Calculated properties

Q: What does DFT-PBEsol give for Rh substituting for Nb in KNbO3 (Pm) (1 in 6)?
A: The net spin moment of the cell is 2 μB and the largest spin moment on one atom is 0.789 μB.